Calculated properties

CaPd2Ge2 (space group P4/nmm) / r2SCAN meta-GGA / reflectivity (450 nm) 49 % / reflectivity (550 nm) 68 % / reflectivity (633 nm) 72 % / reflectivity (650 nm) 73 %
B4BaMo3O12 (space group C2) / r2SCAN+U / calculated energy gap 0.96 eV